* bare NiAl(110) surface, Cl atom (bonded to Mo, and to Al of the surface; Cl-Mo 2.46 Å, Cl-surface Al 2.31 Å; one of 2 alike) of intact adsorbed MoOCl4, surface concentration Γ = 1.08 nm⁻²: r2SCAN+rVV10 (remark: may be in another magnetic state; at best metastable, as a reacted form is lower) height above the adsorbate-free surface's top heavy atom 2.4 Å